compound  system  functional  remark  result
Cl substituting for Al at the coincidence interface of NiAl(110) with two sheets of graphene  area per solute 1.04 nm², commensurate at 9:20 surface cells, twist angle of 30°, in-plane strains of 0.8% and -1.2% in the graphene  r²SCAN+rVV10  not checked against measurements; an idealized interface, with no sites tried inside the graphene  free surface segregation energy, bulk NiAl substitutional site → NiAl fracture surface (negative when surface-bound) -3.82 eV
copper substituting for nickel at the coincidence interface of NiAl(110) with N-terminated wurtzite-type AlN(000-1)  A = 0.93 nm² per solute, coincidence lattice of 8:11 surface meshes, azimuthal rotation 12.4°, AlN strained by 3.7% and -2.7%  r²SCAN  not checked against measurements; an idealized interface, with no sites tried inside the AlN; the conductor would break within itself first; includes a transfer of charge that parted faces wouldn't have  solute energy on the AlN fracture surface minus that on a substitutional site in bulk NiAl -0.43 eV
Co occupying Al sites at the coincidence-lattice interface of NiAl(110) against Si-terminated SiC(111) of the 3C polytype  A = 1.16 nm² per solute, coincidence lattice of 10:14 surface meshes, azimuthal rotation 10.9°, SiC strained by 1.4% and -0.6%  r²SCAN  not checked against measurements; an idealized interface, with no sites tried inside the SiC; includes a transfer of charge that parted faces wouldn't have  solute energy on the SiC fracture surface minus that on a substitutional site in bulk NiAl 1.60 eV